Calculated properties

Sn4PbSe5 (#87), +1.2% uniaxial strain along [100] / SG4 / calculated energy band gap 0.00 eV
CoB2 (Pmmn) / SG4 / D(E) averaged from about 0.2 eV below to about 0.2 eV above EF 0.668 states/eV per atom
Cu2InBSe4 (Ama2) / HSE (remark: doubtful: it includes the strain energy of another functional's geometry) / ΔE relative to the I-4 configuration 39.65 meV per atom
C40 CrSi2 (#180), +2% uniaxial strain along [11-20], other dimensions held / PET-MAD-S 1.6 (machine-learned potential) / E(ε) − E(0) 5.533 meV per atom / σ (uniaxial, tension positive) 7.450 GPa
SrMoF6 (#166) / rev-vdW-DF2 / D(E) averaged from about 0.2 eV below to about 0.2 eV above EF 0.968 states/eV per atom / spin polarisation near the Fermi level 100 % / largest single-site spin moment (m_max) 1.706 Bohr magnetons
TaPtSi (#62), -0.75% biaxial strain in the (001) plane / r²SCAN+D3(BJ)-ATM+SOC / D(E) averaged from about 0.4 eV below to about 0.4 eV above EF 0.479 states/eV per atom / E(ε) − E(0) 1.898 meV per atom / mean in-plane stress (negative in compression) -2.742 GPa
VCo (#221), -1.5% uniaxial strain along [111] / DFT-LDA / D(E) averaged from about 0.2 eV below to about 0.2 eV above EF 1.512 states/eV per atom / ⟨vF⟩ 2.431 10⁵ m/s / spin polarisation near the Fermi level 25.86 % / largest single-site spin moment (m_max) 1.032 Bohr magnetons / magneto-crystalline anisotropy energy per atom (positive values indicate an easy axis) 0.003 meV per atom / uniaxial magnetocrystalline anisotropy constant Ku (positive for easy axis) 0.043 MJ/m³
Ru6CoNi (Pm-3) / r²SCAN / D(E) averaged from about 0.2 eV below to about 0.2 eV above EF 1.238 states/eV per atom / spin polarisation near the Fermi level 5.32 % / largest single-site spin moment (m_max) 1.771 Bohr magnetons
Rb2ZnCl2Br2 (#139) / DFT-LDA / bulk modulus K 28 GPa
Nb5Ta4Co (P4/mmm) / r²SCAN (remark: doubtful: it includes the strain energy of another functional's geometry) / E_f 0.03 eV per atom
VMo2 (#11) / GGA-PBEsol / cell volume per atom 14.5 Å³ per atom
Ca2ScPt7P3 (#119) / GGA-PBEsol / cell volume per atom 16.7 Å³ per atom